[RPBE+D3] Bi2Sb2SeSTe4, neutral Te vacancy (site 2 of 4) in a sheet, 20-atom cell (remark: doubtful): workfunction = 4.85 eV
[GGA-PBEsol] (11-20) ordered Sn0.5Ge0.5Sb surface [R3m, #160], 7.3 Å slab: E_surf = 0.34 J/m^2
[PBE+D3(BJ)] ReSSe [P-1, #2], substitutional Cl on the S site (ClS) (site 1 of 2), 8.33% Cl substitution: cell parameter a = 6.475 Å, cell length b = 6.587 Å, unit cell dimension c = 6.945 Å, average distance from the dopant site to its 3 nearest neighbors = 2.562 Å, relative change in volume per atom = 0.485 %
[GGA-PBEsol] indium gallium aluminum phosphide (In2GaAl2P5) [Cm, #8], (010) surface plane, 4.0 Å slab: ionization potential = 5.70 eV